DFT results

| crystal | space group | case | theory | remark | result |
|---|---|---|---|---|---|
| V adatom on Cu(110) | - | - | transition-state theory on PBEsol with r2SCAN+rVV10's prefactor | the same calculation in r2SCAN+rVV10 missed its lab check on barriers; the adatom is metastable, as it's lower once it enters or rearranges the surface; the prefactor is assumed, and may be tenfold off | exchange rate per path with a surface atom at 25 °C 1.2e+08 s⁻¹; exchange rate per path with a surface atom at 100 °C 8.5e+08 s⁻¹; exchange rate per path with a surface atom at 250 °C 8.2e+09 s⁻¹; exchange rate per path with a surface atom at 400 °C 2.9e+10 s⁻¹ |
| amorphous InGaZnO_x (In/Ga/Zn molar ratio 1/3/2) | - | O atom (bonded to 1 In, 2 Ga and 1 Zn at 1.83 to 2.33 Å), defect-free, quenched sample 8 | HSE06 on r2SCAN geometries | such values missed their lab check; a learned potential made the glass | C_Q (e²qQ/h) of ¹⁷O 2.25 MHz |
| the gas-phase protolysis TaCl5 + PH3 → Ta(PH2)Cl4 + HCl | - | - | ωB97X-D3(BJ) | - | Ta-P bond length in the first product (bond formed by the reaction) 2.47 Å; Mayer bond order of the first product's new tantalum–phosphorus bond 1.18; Hirshfeld charge of Ta in the first product 0.54 e; H-Cl bond length in the second product (bond formed by the reaction) 1.28 Å; Mayer bond order of the new H-Cl bond in the second product 0.99 |
| dissociation of adsorbed HCOOH into adsorbed COOH and H on the Ir(111) surface precovered with 1.9 MeCp ligands per nm² | - | 1.61 nm² cell | optB88-vdW//rev-vdW-DF2 | the same calculation in rev-vdW-DF2 missed its lab check on clean surfaces' barriers; the clean surface's cell may differ in width | TS energy shift, covered minus clean surface, gas-referenced -0.21 eV |
| silicon dangling bond back-bonded to three silicon atoms near the interface of SiO₂ with Si(001) | - | 0.7 Å into the Si from interface 2, total charge 0, reaction: Si• + H2 → Si-H + H | r2SCAN+rVV10 | one path at one site in one model; an end point may not be fully relaxed; the same calculation in HSE06 missed its lab check | reaction energy at infinite separation of reactants and products 1.22 eV |
| TiAlN₂ | I4₁/amd | beryllium incorporated on the titanium sublattice, an ordered alloy | PBEsol on r2SCAN geometries | not checked against measurements | Be impurity formation energy, referenced to bulk Be and bulk Ti 2.20 eV |
| amorphous InGaZnO_x (In/Ga/Zn molar ratio 3/1/1) | - | In atom (bonded to 6 O; to 5 O without the defect; 3.29 Å from the defect) at an O vacancy holding one H (charge +1; as H on metal; the missing O was bonded to 2 In and 2 Zn; nearest metals Zn at 1.5 Å, In at 2.2 Å, In at 2.3 Å, Zn at 2.3 Å and Zn at 3.4 Å) | DFT (r2SCAN) | not checked against measurements; a learned potential made the glass; without the cell's charged background, about 0.2 eV higher per unit of positive charge; with the core hole its sign may differ | initial-state In 1s core-level binding energy shift relative to the In average in the defect-free film -0.03 eV; initial-state In 1s core-level binding energy shift relative to the same atom in the defect-free structure 0.00 eV |
| Mo₂C | Pbcn | ζ-Fe2N-type structure, axes a < c < b, in shear on (100) along [001], other stresses relaxed | DFT-PBEsol | - | τ_true(γ = 17.5%) 22.5 GPa; τ_true(γ = 21%) 21.9 GPa |